- Sn3Np (P4/mmm, tetragonal): SOGGA11 density of states within about 0.4 eV of the Fermi level 1.685 states/eV per atom, largest spin moment on one atom 3.631 μB [measured: Sn3Np (AuCu3 type, Pm-3m): ordered moment = 0.3 μB (for Np, Mössbauer resonance)]